First-principles data

| Compound | Space group | Theory | Volume per atom [Å³ per atom] |
|---|---|---|---|
| ordered Sn0.5Ge0.1Si0.4 | Imm2, #44 | AM05 | 27.5 |
| HfZrTiS6 | R3 | SCAN+rVV10 | 21.5 |